We ran transition-state theory on rev-vdW-DF2//r2SCAN+rVV10 on the reaction C6H15Si* + H2 → C6H16Si + H* at a full inhibitor layer of butyl(dimethylamino)dimethylsilane (bound by SiMe2(nBu)(NMe2) + H* → SiC6H15* + C2H7N; 2.1 per nm²) on amorphous SiO2 surface with an OH density of 4.1 nm⁻² (surface cell area 1.45 nm², p = 10 Pa) (remark: r2SCAN+rVV10 missed its lab check on layers' densities and losses; one patch of a glass that a learned potential made; the slab has a lower form) and found that its Arrhenius activation energy referenced to the adsorbed state at 250 °C is 2.41 eV, its log10(k/s⁻¹) from the adsorbed state at 250 °C is -11.9, its log10 of the reverse rate constant in s⁻¹ at 250 °C is 0.8 and its log10 of the reactive sticking coefficient at 250 °C is -26.8.
When the reaction RuEt(CO)2* + H2 → RuH(CO)2* + C2H6 on wurtzite CoO(0001) with 5.7 bridging OH per nm² (a model of cobalt's native oxide), carrying the product of O-H* + RuCpEt(CO)2 → O-RuEt(CO)2* + CpH (surface cell area 1.40 nm², p = 10 Pa) is calculated with transition-state theory on rev-vdW-DF2//r2SCAN+rVV10 (remark: not checked against measurements; a higher saddle may lie on the way; this method nearly closes the oxide's gap), the Arrhenius activation energy referenced to the adsorbed state at 250 °C is 0.90 eV, the log10(k/s⁻¹) from the adsorbed state at 250 °C is 1.8, the log10 of the reverse rate constant in s⁻¹ at 250 °C is -3.6 and the log10 of the reactive sticking coefficient at 250 °C is -11.5.
We ran transition-state theory on optB88-vdW//r2SCAN+rVV10 on the reaction ZrCp(NMe2)3 → Zr(C5H5)(NMe2)2* + NMe2* (ZrCp(NMe2)3 = (cyclopentadienyl)tris(dimethylamido)zirconium) at a full inhibitor layer of aniline (bound by aniline → C6H6N* + ½ H2; 4.5 per nm²), less one molecule per cell, on clean (100) surface of TiN (surface cell area 1.78 nm², p = 10 Pa) (remark: not checked against measurements; with estimated vibrations) and found that its Arrhenius activation energy referenced to the adsorbed state at 250 °C is 1.88 eV, its log10(k/s⁻¹) from the adsorbed state at 250 °C is -10.0, its log10 of the reverse rate constant in s⁻¹ at 250 °C is -4.1 and its log10 of the reactive sticking coefficient at 250 °C is -20.1.
We ran transition-state theory on HSE06-D3(BJ)//r2SCAN+rVV10 on the reaction O-H* + Hf(NMe2)4 → O-Hf(NMe2)3* + HNMe2 (Hf(NMe2)4 = tetrakis(dimethylamido)hafnium) at a full inhibitor layer of (3-aminopropyl)triethoxysilane (bound by APTES + H* → SiC7H18NO2* + C2H6O; 1.7 per nm²), less one molecule per cell, on amorphous HfO2 with 6.7 OH per nm² (1.19 nm² cell, gas at 10 Pa) (remark: not checked against measurements; one patch of a glass that a learned potential made; the reference layer relaxed to a lower form; with estimated vibrations) and found that its Arrhenius activation energy referenced to the adsorbed state at 250 °C is 0.37 eV, its log10(k/s⁻¹) from the adsorbed state at 250 °C is 9.5, its log10 of the reverse rate constant in s⁻¹ at 250 °C is 8.5 and its log10 of the reactive sticking coefficient at 250 °C is 0.0.
When the reaction Ru(EtCp)2 → C14H17Ru* + H* (by C-H scission; Ru(EtCp)2 = bis(ethylcyclopentadienyl)ruthenium) at a full inhibitor layer of butylphosphonic acid (bound by BuPO3H2 + OH* → PC4H10O3* + H2O; 3.4 per nm²) on amorphous MoO3, OH coverage 4.1 nm⁻² (native MoOx model) (surface cell area 1.46 nm², p = 10 Pa) is calculated with transition-state theory on rev-vdW-DF2//r2SCAN+rVV10 (remark: not checked against measurements; a structure isn't fully relaxed; from a constrained structure, not a true saddle; one patch of a glass that a learned potential made; with estimated vibrations), the Arrhenius activation energy referenced to the adsorbed state at 250 °C is 2.48 eV, the log10(k/s⁻¹) from the adsorbed state at 250 °C is -10.3, the log10 of the reverse rate constant in s⁻¹ at 250 °C is -1.4 and the log10 of the forward turnover frequency in s⁻¹ at 250 °C, neglecting the reverse reaction is -19.7.
We ran transition-state theory on optB88-vdW//r2SCAN+rVV10 on the reaction Ru(tmm)(CO)3 → Ru(CO)3* + tmm* (Ru(tmm)(CO)3 = tricarbonyl(trimethylenemethane)ruthenium) on bare Cu(110) (1.08 nm² cell, gas at 10 Pa) (remark: r2SCAN+rVV10 missed its lab check on sticking probabilities; a higher saddle may lie on the way; crowded by its periodic images; the adsorbed molecule has a nearly broken bond) and found that its Arrhenius activation energy referenced to the adsorbed state at 250 °C is 0.28 eV, its log10(k/s⁻¹) from the adsorbed state at 250 °C is 11.0 and its log10 of the forward turnover frequency in s⁻¹ at 250 °C, neglecting the reverse reaction is 4.2.
We ran transition-state theory on optB88-vdW//r2SCAN+rVV10 on the reaction HfCp2Me2 → C12H15Hf* + H* (by C-H scission; HfCp2Me2 = bis(cyclopentadienyl)dimethylhafnium) at a full inhibitor layer of butanethiol (bound by BuSH → C4H9S* + ½ H2; 5.7 per nm²), less one molecule per cell, on clean (0001) facet of Ru (surface cell area 1.57 nm², p = 10 Pa) (remark: not checked against measurements; an unconfirmed saddle; the inhibitors move aside, over an unknown barrier; with estimated vibrations) and found that its Arrhenius activation energy referenced to the adsorbed state at 250 °C is 1.88 eV, its log10(k/s⁻¹) from the adsorbed state at 250 °C is -7.5, its log10 of the reverse rate constant in s⁻¹ at 250 °C is 5.3 and its log10 of the reactive sticking coefficient at 250 °C is -17.8.
We ran transition-state theory on r2SCAN+rVV10 on the reaction [C6H5N]H* + Zr(NMe2)4 → [C6H5N]Zr(NMe2)3* + HNMe2 (Zr(NMe2)4 = tetrakis(dimethylamido)zirconium) at a full inhibitor layer of aniline (bound by aniline → C6H6N* + ½ H2; 2.7 per nm²) on clean (110) facet of W (surface cell area 1.48 nm², p = 10 Pa) (remark: not checked against measurements; with estimated vibrations) and found that its Arrhenius activation energy referenced to the adsorbed state at 250 °C is 0.68 eV, its log10 of the first-order pre-exponential factor for reaction of the adsorbed species in s⁻¹ at 250 °C is 8.0, its log10(k/s⁻¹) from the adsorbed state at 250 °C is 1.4, its log10 of the reverse rate constant in s⁻¹ at 250 °C is 3.5 and its log10 of the reactive sticking coefficient at 250 °C is -8.9.
We ran transition-state theory on HSE06-D3(BJ)//r2SCAN+rVV10 on the reaction N-H* + Hf(NMe2)4 → N-Hf(NMe2)3* + HNMe2 (Hf(NMe2)4 = tetrakis(dimethylamido)hafnium) at a full inhibitor layer of butanethiol (bound by BuSH + NH2* → C4H9S* + NH3; 3.4 per nm²), less one molecule per cell, on Si(100)-(2×1), with one NH2 and one H on each dimer, and every NH2 on the same side of the row (1.18 nm² cell, gas at 10 Pa) (remark: not checked against measurements; an unconfirmed saddle; with estimated vibrations) and found that its Arrhenius activation energy referenced to the adsorbed state at 250 °C is 0.86 eV, its log10(k/s⁻¹) from the adsorbed state at 250 °C is 0.3, its log10 of the reverse rate constant in s⁻¹ at 250 °C is 9.1 and its log10 of the reactive sticking coefficient at 250 °C is -11.6.
We ran transition-state theory on ωB97M-V//r2SCAN+rVV10 on the reaction O-H* + MoO2Cl2 → O-MoO2Cl* + HCl at a full inhibitor layer of pinacolborane (bound by HBpin + H* → BC6H12O2* + H2; 2.7 per nm²), less one molecule per cell, on amorphous Al2O3 surface with an OH density of 7.2 nm⁻² (surface cell area 1.11 nm², p = 10 Pa) (remark: not checked against measurements; one patch of a glass that a learned potential made; the slab has a lower form; with estimated vibrations) and found that its Arrhenius activation energy referenced to the adsorbed state at 400 °C is 1.09 eV, its log10(k/s⁻¹) from the adsorbed state at 400 °C is 5.1 and its log10 of the reactive sticking coefficient at 400 °C is -1.6.